Calculated properties

compound & space group & method & volume [Å³/atom] \\
\hline
TeMoO₆ & P4/mmm, no. 123 & CHGNet 0.3.0 (machine-learned potential) & 14.2 \\